Crystal; Space group; Theory; Result
La7Te; Cmcm; r2SCAN; "nearest neighbours (La–Te) 3.28 Å; nearest neighbours (La–La) 3.60 Å"
K2PtCl4F2; I4/mmm; r2SCAN; "nearest neighbours (Pt–F) 1.96 Å; nearest neighbours (Pt–Cl) 2.32 Å; nearest neighbours (K–Cl) 3.31 Å"
Ag3CuF7; Cc; r2SCAN+U; "nearest neighbours (Cu–F) 1.90 Å; nearest neighbours (Ag–F) 2.08 Å"
FeCo2; C2/m; r2SCAN; nearest neighbours (Fe–Co) 2.43 Å